DFT results

formula	symmetry	method	net spin moment [μB/atom]
Pt5Au	P4/mmm	r²SCAN	0.25
Sr4MgIn	P4/mmm	r²SCAN	0.11
KAg2AmTe4	I4mm	r2SCAN+rVV10	0.84
CuZnPdF6	P-31c	r²SCAN	0.11
Ca2Co2Ga3	C2/m	r²SCAN	0.00
Ir2CrSi	I4/mmm	r²SCAN	0.00
FeZr6Cl14	Cmce	r2SCAN+rVV10	0.00
CuMgP2O7	C2	r2SCAN+U	0.00
Cu6NbWTe8	P-4m2	r2SCAN+rVV10	0.06
Co2SeS	P2	r2SCAN+rVV10	0.00
La5CoAl2	Pbam	r²SCAN	0.00
ScTi2Al4	I4/mmm	r²SCAN	0.00